{"compound": "K2SnSi3O9", "space_group": "P63/m", "method": "r2SCAN", "bulk-to-shear modulus ratio": 1.75, "longitudinal sound velocity v_L [km/s]": 6.36, "shear sound velocity [km/s]": 3.62, "v_m [km/s]": 4.03, "Debye temperature T_D [K]": 501, "minimum phonon thermal conductivity [W/m-K]": 1.3}
{"compound": "YSc2Sb", "space_group": "Cmcm", "method": "r2SCAN+rVV10", "remark": "metallic, and in good metals electrons carry most of the heat", "bulk-to-shear modulus ratio": 1.59, "longitudinal sound velocity v_L [km/s]": 5.15, "shear sound velocity [km/s]": 3.02, "v_m [km/s]": 3.34, "Debye temperature T_D [K]": 339, "minimum phonon thermal conductivity [W/m-K]": 0.72}
{"compound": "Mg3CdO4", "space_group": "Cmmm", "method": "r2SCAN", "bulk-to-shear modulus ratio": 1.62, "longitudinal sound velocity v_L [km/s]": 7.62, "shear sound velocity [km/s]": 4.43, "v_m [km/s]": 4.92, "Debye temperature T_D [K]": 672, "minimum phonon thermal conductivity [W/m-K]": 1.9}
{"compound": "Pd8Ga2Te", "space_group": "C2/m", "method": "r2SCAN", "remark": "metallic, and in good metals electrons carry most of the heat", "bulk-to-shear modulus ratio": 4.21, "longitudinal sound velocity v_L [km/s]": 4.06, "shear sound velocity [km/s]": 1.72, "v_m [km/s]": 1.95, "Debye temperature T_D [K]": 231, "minimum phonon thermal conductivity [W/m-K]": 0.66}